When rutile TiO2 ((001) film clamped to the lattice of RhO2, space group P42/mnm, the ideal rutile cell's axes a ≤ b) is calculated with DFT-LDA (remark: the same calculation in PBEsol on the r2SCAN+rVV10 structure missed its lab check), the optical dielectric constant ε_opt (E ∥ a) is 7.70, the electronic dielectric constant ε∞ along b is 7.70 and the high-frequency dielectric constant along c is 8.69. When the reaction Ru(PhEt)(Et-chd·H)* + H2 → RuH(PhEt)* + Et-chd·H2 on OH-terminated amorphous Al2O3 (7.2 groups/nm²) bearing O-Ru(PhEt)(Et-chd·H)* formed from Ru(PhEt)(Et-chd) and O-H* (1.11 nm² cell, gas at 10 Pa) is calculated with transition-state theory on r2SCAN+rVV10 (remark: not checked against measurements; a higher saddle may lie on the way; a lower path may exist; its electronic state is in doubt; one patch of a glass that a learned potential made; the slab has a lower form; with estimated vibrations), the lg(r_net / s⁻¹) per site, competing pathways excluded, T = 150 °C is -13.4, the lg(r_net / s⁻¹) per site, competing pathways excluded, T = 250 °C is -10.1, the lg(r_net / s⁻¹) per site, competing pathways excluded, T = 350 °C is -7.9 and the lg(r_net / s⁻¹) per site, competing pathways excluded, T = 450 °C is -6.2. When the gas-phase protolysis Pt(MeCp)(CH3)3 + HCOOH → Pt(HCOO)(MeCp)(CH3)2 + CH4 is calculated with PBE0-D3(BJ)//ωB97X-D3(BJ) (remark: the same calculation in ωB97M-V missed its lab check on activation energies), the 298 K enthalpy of the transition structure for elementary step 2 of 2 on the singlet PES relative to infinitely separated reactants is 136.9 kJ/mol. When the gas-phase insertion SiCl(CH3)3 + SiCl2 → CH3SiCl(CH3)SiCl2CH3 is calculated with ωB97X-D3(BJ), the first reactant's reacting Si–C bond length is 1.86 Å, the Mayer bond index for the Si-C bond that reacts in the first reactant is 1.15 and the first reactant's Hirshfeld charge on silicon is 0.39 e.